Calculated properties

| Formula | Symmetry | Case | Method | Remark | Result |
|---|---|---|---|---|---|
| In5P4As | R3m | - | GFN1-xTB (tight binding) | - | shear modulus (Hill average) 22.66 GPa; Young's modulus (Hill average) 60.86 GPa; elastic constant C11 99.60 GPa; elastic constant C12 49.76 GPa; elastic constant C13 44.16 GPa; elastic constant C33 105.5 GPa |
| PbSn2O3 | P4/nmm | Bi substituting for Sn (site 2 of 2), 1 in 8 | r²SCAN+rVV10 | doubtful: it includes the strain energy of another functional's geometry | substitution energy 1.49 eV |
| Cd2ZnCl6 | C2/m | freestanding sheet, 2L | HSE06@PBE | - | ionization energy 8.86 eV |
| HgZnSeTe | P3m1 | (11-20) surface, 8.5 Å film | r2SCAN meta-GGA | - | electron affinity 3.96 eV |
| Si2GeN4 | P21/m | (010) surface, 4.4 Å film | DFT (PBEsol) | - | mean distance to the nearest neighbour 1.700 Å; distance between the film's outermost nuclei 3.671 Å; shortest distance between two atoms 1.615 Å |
| TaSi3C4(11-20) slab | P3m1 | t_film = 6.3 Å | r2SCAN meta-GGA | doubtful: it includes the strain energy of another functional's geometry | surface energy 2.23 J/m² |
| SnGeSeTe(11-20) slab | R3m | t_film = 8.4 Å | DFT-LDA | - | electron affinity 4.20 eV |
| SnTi2O6 | C2 | - | LAK | doubtful: it includes the strain energy of another functional's geometry | formation energy -2.69 eV per atom |
| Hf2TiCN2 | I4/mmm | - | r²SCAN+SOC | - | density of states within about 0.2 eV of the Fermi level 0.270 states/eV per atom |
| NbW3S8 | Pmm2 | neutral point defect Nb_W (site 3 of 3), 24-site supercell | GFN1-xTB (tight binding) | - | density of states within about 0.4 eV of the Fermi level 0.480 states/eV per atom |
| In2ScGaO6 | R3 | neutral point defect Ga_i, 40-atom supercell, referenced to the pure elements | r2SCAN meta-GGA | doubtful: it includes the strain energy of another functional's geometry | formation energy 5.00 eV |
| Sr2HfZrO6 | Pmna | - | DFT (PBEsol) | - | lattice constant a 5.781 Å; lattice constant b 8.118 Å; lattice constant c 5.799 Å |